Computed values

Compound  Case  Functional  Lattice constant a [Å]  Lattice constant b [Å]  Mean distance to the nearest neighbour [Å]  Height between the outermost atoms [Å]
AuLuSn  (110)-oriented film, ~7 Å thick  PBE  4.710  6.660  2.869  5.199